Calculated properties

| formula | case | method | remark | result |
|---|---|---|---|---|
| a free-standing (001) film of 3 cation layers cut from polar orthorhombic (Pca21) ZrO2 | polar axis c, with 1 × (F⁻ added on the positive face and O replaced by F on the negative face) per 27 Å² cell | r2SCAN+rVV10 | not checked against measurements | interplanar spacing of cation planes 1 and 2, indexed from the surface the polarization points toward 2.421 Å; interplanar spacing of cation planes 2 and 3, indexed from the surface the polarization points toward 2.491 Å |
| unsupported 3-cation-layer (100) slab cleaved from ferroelectric o-HfO2 (Pca21) | polar axis c, bare | r2SCAN+rVV10 | not checked against measurements; it may have no barrier to the lower form; only metastable | cation sublattice layer spacing L1–L2 (L1 at the surface, both faces averaged) 2.543 Å |
| t-Hf0.5Zr0.5O2 (110) slab in vacuum (P42/nmc, 6 cation layers) | indexed on a 3.6 × 3.6 × 5.2 Å cell, Hf and Zr in alternate planes, 2×1 cell, bare, held to its symmetry | r2SCAN+rVV10 | not checked against measurements; keeps its phase only while its symmetry is held | cation sublattice layer spacing L1–L2 (L1 at the surface, both faces averaged) 2.593 Å; cation sublattice layer spacing L2–L3 (L1 at the surface, both faces averaged) 2.559 Å; cation sublattice layer spacing L3–L4 (L1 at the surface, both faces averaged) 2.548 Å |